Simulation summary

Formula	Symmetry	System	Functional	Remark	Result
MgTi	R-3m	cell parameters taken from MgHf	LDA	without LO-TO splitting	highest phonon wavenumber at q = 0 (without LO–TO splitting) 215 cm-1
MgZnSn₂O₆	R3	-	rigid-ion Morse (force field)	-	elastic constant C44 47.26 GPa; Poisson's ratio (Voigt–Reuss–Hill average) 0.311; longitudinal wave velocity of the polycrystalline aggregate 6.160 km s⁻¹; aggregate shear-wave velocity V_S 3.223 km s⁻¹; Debye temperature derived from elastic moduli 477.8 K